Simulation summary

Q: What does r²SCAN give for ScCoSn in Pnma, no. 62 (nonmagnetic calculation)?
A: The mass density is 6.85 g/cm3, the E_coh per atom is 4.41 eV atom⁻¹ and the density of states at the Fermi level is 0.304 per eV per atom.

Q: What does r²SCAN give for Y2NpS3 in P-3m1, no. 164?
A: The mass density is 6.57 g/cm3, the E_hull (compound itself excluded from the hull) is -6 meV atom⁻¹, the E_coh per atom is 5.79 eV atom⁻¹ and the density of states at the Fermi level is 0.49 per eV per atom.

Q: What does r²SCAN give for hexagonal Sc3In in P63/mmc, no. 194?
A: The mass density is 4.48 g/cm3, the E_hull (compound itself excluded from the hull) is -24 meV atom⁻¹, the E_coh per atom is 4.00 eV atom⁻¹ and the density of states at the Fermi level is 0.77 per eV per atom.
Experiment gives it a density of 4.38 g/cm³ (hexagonal).

Q: What does r2SCAN+rVV10 give for In5SnSb3Te in P1, no. 1?
A: The mass density is 5.60 g/cm3, the E_hull (compound itself excluded from the hull) is 10 meV atom⁻¹ and the E_coh per atom is 2.96 eV atom⁻¹.

Task: estimate the r²SCAN result for eta-TiNi3 in P63/mmc, no. 194.
Answer: mass density 8.17 g/cm3, E_coh per atom 5.13 eV atom⁻¹ and density of states at the Fermi level 0.17 per eV per atom

Q: What does r²SCAN give for Zr8Bi in Cmcm, no. 63?
A: The mass density is 7.40 g/cm3, the E_coh per atom is 5.40 eV atom⁻¹ and the density of states at the Fermi level is 1.006 per eV per atom.

Q: What does r²SCAN give for zircon-type CaCrO4?
A: The mass density is 3.17 g/cm3, the E_hull (compound itself excluded from the hull) is -173 meV atom⁻¹ and the E_coh per atom is 5.35 eV atom⁻¹.
When it is measured, the density is 3.22 g/cm³ (293 K).

Q: What does r²SCAN give for B20 RuGe in P213?
A: The mass density is 10.09 g/cm3, the E_hull (compound itself excluded from the hull) is 7 meV atom⁻¹ and the E_coh per atom is 5.35 eV atom⁻¹.

Task: estimate the r²SCAN result for BaGeN2 in Cmce, no. 64.
Answer: mass density 5.96 g/cm3, E_hull (compound itself excluded from the hull) -85 meV atom⁻¹ and E_coh per atom 4.56 eV atom⁻¹

Task: estimate the r²SCAN result for Sr2La2Cr3MoO12 in C2/m, no. 12.
Answer: mass density 6.28 g/cm3, E_hull (compound itself excluded from the hull) 15 meV atom⁻¹ and E_coh per atom 6.05 eV atom⁻¹

Task: estimate the r2SCAN+rVV10 result for Ag2BeSnTe4 in I-42m, no. 121.
Answer: mass density 5.95 g/cm3, E_hull (compound itself excluded from the hull) 59 meV atom⁻¹ and E_coh per atom 3.14 eV atom⁻¹

Task: estimate the r²SCAN result for Ca2PN3 in Cmce, no. 64.
Answer: mass density 3.38 g/cm3, E_hull (compound itself excluded from the hull) -228 meV atom⁻¹ and E_coh per atom 4.98 eV atom⁻¹

Task: estimate the r²SCAN result for AgCd2F5 in P3m1, no. 156.
Answer: mass density 5.98 g/cm3, E_hull (compound itself excluded from the hull) 79 meV atom⁻¹ and E_coh per atom 3.26 eV atom⁻¹

Task: estimate the r²SCAN result for Tl7Bi in I4/mmm, no. 139.
Answer: mass density 11.12 g/cm3, E_hull (compound itself excluded from the hull) 2 meV atom⁻¹, E_coh per atom 2.12 eV atom⁻¹ and density of states at the Fermi level 0.44 per eV per atom

Task: estimate the r²SCAN result for Cu2ZnSiSe3S in Cm.
Answer: mass density 5.02 g/cm3, E_hull (compound itself excluded from the hull) 8 meV atom⁻¹ and E_coh per atom 3.59 eV atom⁻¹

Q: What does r²SCAN give for Li2MgH4 in Pbam, no. 55?
A: The mass density is 1.07 g/cm3, the E_hull (compound itself excluded from the hull) is 20 meV atom⁻¹ and the E_coh per atom is 2.39 eV atom⁻¹.

Task: estimate the r²SCAN result for Sm2FeGe4 in Amm2, no. 38.
Answer: mass density 7.50 g/cm3, E_hull (compound itself excluded from the hull) 24 meV atom⁻¹ and density of states at the Fermi level 0.41 per eV per atom

Task: estimate the r2SCAN+U result for LiFeGeO4 in R3.
Answer: mass density 3.69 g/cm3 and E_hull (compound itself excluded from the hull) 22 meV atom⁻¹

Task: estimate the r²SCAN result for Zr4Cr4Si7 in I4/mmm, no. 139.
Answer: mass density 5.57 g/cm3, E_hull (compound itself excluded from the hull) 26 meV atom⁻¹, E_coh per atom 5.23 eV atom⁻¹ and density of states at the Fermi level 0.51 per eV per atom

Q: What does r²SCAN give for Na2H(BH4) in Cm, no. 8?
A: The mass density is 1.19 g/cm3, the E_hull (compound itself excluded from the hull) is 43 meV atom⁻¹ and the E_coh per atom is 2.82 eV atom⁻¹.

Task: estimate the r²SCAN result for Pd4Au4Cd in I4/mmm, no. 139.
Answer: mass density 14.87 g/cm3, E_hull (compound itself excluded from the hull) 12 meV atom⁻¹, E_coh per atom 3.67 eV atom⁻¹ and density of states at the Fermi level 0.31 per eV per atom

Q: What does PBEsol give for Y2MnAl3 in R-3m, no. 166?
A: The mass density is 4.53 g/cm3, the E_hull (compound itself excluded from the hull) is 37 meV atom⁻¹ and the density of states at the Fermi level is 0.65 per eV per atom.

Q: What does PBEsol give for Hf3Fe2Si3 in Cmcm, no. 63?
A: The mass density is 10.21 g/cm3, the E_hull (compound itself excluded from the hull) is 23 meV atom⁻¹ and the density of states at the Fermi level is 0.78 per eV per atom.

Task: estimate the r2SCAN+rVV10 result for BiSc(BO3)2 in R-3, no. 148.
Answer: mass density 5.46 g/cm3, E_hull (compound itself excluded from the hull) 3 meV atom⁻¹ and E_coh per atom 6.33 eV atom⁻¹

Task: estimate the r²SCAN result for NiRhGe2 in Pmc21, no. 26.
Answer: mass density 8.96 g/cm3, E_hull (compound itself excluded from the hull) 0 meV atom⁻¹, E_coh per atom 4.88 eV atom⁻¹ and density of states at the Fermi level 0.36 per eV per atom

Q: What does r²SCAN give for MnFe2Co3 in P-3m1, no. 164?
A: The mass density is 8.27 g/cm3, the E_hull (compound itself excluded from the hull) is 0 meV atom⁻¹, the E_coh per atom is 4.68 eV atom⁻¹ and the density of states at the Fermi level is 0.15 per eV per atom.

Task: estimate the r²SCAN result for MgCoGa in Imma.
Answer: mass density 5.79 g/cm3, E_hull (compound itself excluded from the hull) -18 meV atom⁻¹, E_coh per atom 3.29 eV atom⁻¹ and density of states at the Fermi level 0.38 per eV per atom

Task: estimate the r²SCAN result for PbZrO4 in Cmmm, no. 65.
Answer: mass density 7.45 g/cm3, E_hull (compound itself excluded from the hull) 38 meV atom⁻¹ and E_coh per atom 5.63 eV atom⁻¹

Q: What does r2SCAN+U give for double perovskite Ba2MnWO6?
A: The mass density is 7.28 g/cm3 and the E_hull (compound itself excluded from the hull) is -59 meV atom⁻¹.

Q: What does r2SCAN+rVV10 give for Y4SbTe3 in I4/mmm, no. 139?
A: The mass density is 6.14 g/cm3, the E_hull (compound itself excluded from the hull) is 12 meV atom⁻¹, the E_coh per atom is 5.00 eV atom⁻¹ and the density of states at the Fermi level is 0.49 per eV per atom.

Q: What does r²SCAN give for layered Li2Ti3O7?
A: The mass density is 3.43 g/cm3, the E_hull (compound itself excluded from the hull) is 20 meV atom⁻¹ and the E_coh per atom is 6.16 eV atom⁻¹.

Task: estimate the r²SCAN result for Ca10(PO4)6Se in P-3, no. 147.
Answer: mass density 3.27 g/cm3, E_hull (compound itself excluded from the hull) -18 meV atom⁻¹ and E_coh per atom 5.85 eV atom⁻¹